Simulation summary

- dissociation of adsorbed cyclo[CH(SiH₃)CHCHCHCH] into adsorbed Cp and SiH₃ on the Si-terminated (112) surface of tetragonal MoSi₂: rev-vdW-DF2 (remark: a much lower path may exist) Si-C distance in the transition state (breaking bond) 2.08 Å, magnitude of the transition state's imaginary frequency (rigid slab) 135 cm-1, net Bader charge on the adsorbate in the transition state -0.21 e, zero-point correction to the forward barrier -0.06 eV